Computed values

crystal; space group; case; theory; remark; result
YTiSi; Pnma, #62; -; DFT (PBE); -; "maximum local moment m_max 0.61 Bohr magnetons; volume magnetization μ_0M 0.21 T; magnitude of the spin polarisation P at the Fermi energy 12 %; energy gain of the FM state over the most stable alternative spin configuration 6 meV per magnetic atom"
FeNbN₂; P6₃/mmc, #194; -; r2SCAN meta-GGA; -; formation energy from the elements -0.66 eV per atom
ZrTe; P63/mmc; -; r2SCAN meta-GGA; -; "mass density 7.50 g/cm³; energy above the lowest-energy combination of other phases 39 meV/atom; cohesive energy E_c 4.98 eV per atom; DOS(E_F) 0.33 per eV per atom"
Fe₄Mo₂O₁₃; P312, #149; -; r2SCAN meta-GGA; -; "mass density 4.19 g/cm³; energy above the lowest-energy combination of other phases 55 meV/atom; cohesive energy E_c 5.23 eV per atom"
PbCuO₂Br; Cmmm, #65; -; r2SCANh; -; magnetic moment 0.00 Bohr magnetons per atom
KO₃; I4/mcm, #140; -; r2SCAN+rVV10; -; magnetic moment 0.00 Bohr magnetons per atom
NaBiCu₂O₄; Imm2, #44; -; a study of an altermagnet's splitting in HSE06 (with r2SCAN's k-mesh correction); -; HSE06 mean altermagnetic band splitting 0.043 eV
K₃CoF₆; C2/c, #15; -; r2SCAN+U; the magnetic order is undecided; magnetic moment 0.00 Bohr magnetons per atom
Ca₃ZnAlAs₄; C2, #5; -; r2SCAN meta-GGA; -; volume 23.9 Å³/atom
PbOs₂O₆; P-31m, #162; -; r2SCAN meta-GGA; -; "maximum local moment m_max 1.15 Bohr magnetons; volume magnetization μ_0M 0.00 T; energy gain of the FM state over the most stable alternative spin configuration -296 meV per magnetic atom"
Cs₃PSe₃; P2₁3, #198; -; r2SCAN+rVV10; -; "mass density 3.91 g/cm³; energy above the lowest-energy combination of other phases 47 meV/atom; cohesive energy E_c 3.07 eV per atom"
Hf₂ZrN₂; R-3m, #166; -; r2SCAN meta-GGA; -; "mass density 11.24 g/cm³; energy above the lowest-energy combination of other phases -8 meV/atom; cohesive energy E_c 7.21 eV per atom; DOS(E_F) 0.27 per eV per atom"
RhPSe; Pca2₁, #29; -; r2SCAN+rVV10; -; volume 16.4 Å³/atom
GdLuCu₂Ge₂; P3m1, #156; -; r2SCAN meta-GGA; -; "mass density 9.03 g/cm³; energy above the lowest-energy combination of other phases 0 meV/atom; cohesive energy E_c 4.70 eV per atom; DOS(E_F) 0.15 per eV per atom"
Tm₆C₂O₅; R-3m, #166; -; r2SCAN meta-GGA; -; volume 13.8 Å³/atom
MnPO4; P21/c; element: Mn; PBEsol+U+V (U and V by linear response); -; largest magnetic moment on any atom calculated with PBEsol+U+V 3.35 Bohr magnetons
BaOs₂O₆; I4₁22, #98; -; r2SCAN meta-GGA; -; formation energy from the elements -1.62 eV per atom
AgSO₄; Ibam, #72; -; HSE06 hybrid DFT; -; volume 15.4 Å³/atom
K₃FeF₆; I4/m, #87; -; r2SCAN+U; the magnetic order is undecided; "maximum local moment m_max 4.09 Bohr magnetons; volume magnetization μ_0M 0.35 T; energy gain of the FM state over the most stable alternative spin configuration 0.0 meV per magnetic atom"
GaTeCl; P3m1, #156; -; r2SCAN+rVV10; -; calculated E_gap 2.24 eV
C₆HO₆N₃Br₂; C2, #5; -; r2SCAN+D4; -; calculated E_gap 2.72 eV
Mg₆FeO₈; Fm-3m, #225; -; r2SCAN+U; -; "maximum local moment m_max 1.89 Bohr magnetons; volume magnetization μ_0M 0.00 T; energy gain of the FM state over the most stable alternative spin configuration -1 meV per magnetic atom"
YFe₃Co₂; P6/mmm, #191; -; r2SCAN meta-GGA; -; volume 14.5 Å³/atom
MnTeO₃; P6₃mc, #186; -; r2SCAN+U; -; calculated min. direct gap 3.21 eV